| Formula | Symmetry | Case | Theory | Result | measured |
|---|---|---|---|---|---|
| SnSi9 | R3m | - | PET-OMAD-S (machine-learned potential) | lowest ω_opt(Γ) (< 0 if imaginary) 44.12 cm-1 | - |
| YFe2 | P63/mmc | +1.5% biaxial strain in the (0001) plane | GGA-PBE | density of electronic states g(E) within roughly 0.4 eV on either side of the Fermi level 1.033 states/eV per atom; spin polarisation in the vicinity of the Fermi level -18.81 %; max. atomic spin moment ms 1.875 Bohr magnetons | unstrained YFe2 (cubic, Fd-3m): ordered moment = 1.77 μB (for Fe, from net magnetization and neutron Y moment) |
| Nb₃ZrCN₃ | Pm | +1.2% equibiaxial strain in (001) | GGA-PBEsol | V/N 11 Å3/atom | - |
| In₃GaN₄ | C2/m | - | GFN1-xTB (tight binding) | V/N 13 Å3/atom | - |
| TiVO₃ | R3c | -1.6% equibiaxial strain in (11-20) | GGA-PBE | unit-cell edge length a 4.976 Å; lattice constant c 14.18 Å; crystal density 4.762 g/cm^3; mean nearest-neighbour distance 1.981 Å; shortest center-to-vertex distance in the O coordination polyhedron 1.975 Å; first-shell O bond distance (max.) 2.099 Å | - |
| InAlCO | P6₃mc | - | GGA-PBEsol | formation energy from the elements -0.7 eV per atom | - |
| Cs₄FeGe₂O₇ | P-1 | - | PBE+U | max. atomic spin moment ms 3.730 Bohr magnetons | - |
| KCa₄AsO₃ | P-6m2 | -3% equibiaxial strain in (10-10) | HSE06@PBE | theoretical electronic band gap 2.0 eV | - |
| ScGe₂SbTe₅ | P3m1 | biaxially strained by +3% in the (0001) plane, cell otherwise fixed | rev-vdW-DF2 | mean nearest-neighbour distance 2.977 Å; shortest center-to-vertex distance in the Te coordination polyhedron 2.915 Å; first-shell Te bond distance (max.) 3.293 Å | - |
| Sc₂Fe₃CrSi₄ | Pma2 | - | GGA-PBE | formation energy from the elements -0.6 eV per atom | - |
| CrTiCN | Pmmm | - | GGA-PBE | density of electronic states g(E) within roughly 0.4 eV on either side of the Fermi level 0.202 states/eV per atom; max. atomic spin moment ms 2.275 Bohr magnetons | - |
| WTi₂SnS₈ | C2/m | -2% strain applied along the [001] axis | vdW-DF-cx | density of electronic states g(E) within roughly 0.4 eV on either side of the Fermi level 0.384 states/eV per atom | - |